When As replacing S (site 1 of 2) in triclinic GaSH (P1) (site fraction 1/8) is calculated with LDA (remark: doubtful: it includes the strain energy of another functional's geometry), the energy of substitution is 2.32 eV.
We ran r2SCAN on Mo replacing Au in L10 AuCu (P4/mmm) (site fraction 1/16) and found that its energy of substitution is 1.71 eV.
When Pb replacing Sn in orthorhombic CaCuSn (Pnma) (site fraction 1/8) is calculated with MACE-MPA-0 (machine-learned potential), the energy of substitution is 0.48 eV.
We ran PBEsol on Pb substituting for In in La3RhPt2In3 (P31m) (1 in 9) and found that its energy of substitution is 0.14 eV.
When Hf substituting for Al (6-fold site) in Pt2Al3 (P-3m1) (1 in 18) is calculated with PBEsol, the energy of substitution is 0.93 eV.
We ran SevenNet-l3i5 (machine-learned potential) on F replacing O (next to 1 Ir) in tetragonal Ba2IrO4 (I4/mmm) (site fraction 1/20) and found that its energy of substitution is -1.55 eV.
We ran r2SCAN+rVV10 on Re replacing Pb in β-PbO (site fraction 1/16) and found that its energy of substitution is 2.91 eV.
We ran rev-vdW-DF2 on Pt substituting for Mg in zinc-blende MgSe (F-43m) (1 in 27) (remark: doubtful: it includes the strain energy of another functional's geometry) and found that its energy of substitution is 4.45 eV.
We ran PET-OMat-S (machine-learned potential) on Mo replacing Fe in tetragonal Zr5Fe2Pd (I4/mcm) (site fraction 1/8) and found that its energy of substitution is 0.82 eV.
We ran HSE06+D3(BJ) on In replacing Nb in 2H-NbS2 (site fraction 1/8) (remark: doubtful: it includes the strain energy of another functional's geometry) and found that its energy of substitution is 3.69 eV.
When Ca replacing Sr (site 1 of 2) in trigonal LiSr3Ru2O9 (P-3) (site fraction 1/9) is calculated with vdW-DF2 (remark: doubtful: it includes the strain energy of another functional's geometry), the energy of substitution is 0.44 eV.
We ran BEEF-vdW on In replacing Al (site 3 of 7) in trigonal ordered Ga0.125Al0.875Sb (P3m1) (site fraction 1/21) (remark: doubtful: it includes the strain energy of another functional's geometry) and found that its energy of substitution is 0.19 eV.
We ran PBEsol on vanadium replacing Mo in rhombohedral BaMoF6 (R-3) (site fraction 1/4) and found that its energy of substitution is -2.19 eV.
We ran r2SCAN+rVV10 on Cr substituting for Mo in Ti2WMoTe8 (Pmm2) (1 in 4) (remark: doubtful: it includes the strain energy of another functional's geometry) and found that its energy of substitution is -0.19 eV.
We ran PBEsol on S substituting for Cl in Cs2AgAuCl2Br4 (I4/mmm) (1 in 8) and found that its energy of substitution is 2.51 eV.
When Fe replacing Pt in rhombohedral SrMg2Pt (R3m) (site fraction 1/8) is calculated with PBEsol, the energy of substitution is 3.52 eV.
When Mg replacing Na (site 3 of 3) in rhombohedral Na3InCl6 (R3) (site fraction 1/9) is calculated with HSE06, the energy of substitution is 0.61 eV.
We ran r2SCAN on Sn substituting for Ru in Ru2Cl5I (Amm2) (1 in 8) (remark: doubtful: it includes the strain energy of another functional's geometry) and found that its energy of substitution is -0.95 eV.
We ran PBEsol on Cu replacing Zn in tetragonal Sc4Co3Zn (P4/mmm) (site fraction 1/4) and found that its energy of substitution is 0.19 eV.
When Fe replacing Ga in orthorhombic ScGa2AlN4 (Cmmm) (site fraction 1/8) is calculated with SevenNet-l3i5 (machine-learned potential), the energy of substitution is 0.61 eV.
When Hf replacing W (15-fold site) in monoclinic W5Si3 (C2/c) (site fraction 1/20) is calculated with r2SCAN+SOC (remark: doubtful: it includes the strain energy of another functional's geometry), the energy of substitution is -1.34 eV.
We ran PET-MAD-S 1.6 (machine-learned potential) on Sb substituting for Sn (site 6 of 6) in Sn3Ge2 (Cm) (1 in 18) and found that its energy of substitution is 0.03 eV.
When F substituting for O in Ba2LaRuO6 (R-3) (1 in 18) is calculated with HSE06 (remark: not the ground state; doubtful: it includes the strain energy of another functional's geometry), the energy of substitution is -1.29 eV.
When Mn replacing Ni (5-fold site) in tetragonal La2Ni3IrGe4 (P-4m2) (site fraction 1/12) is calculated with PBEsol, the energy of substitution is 1.38 eV.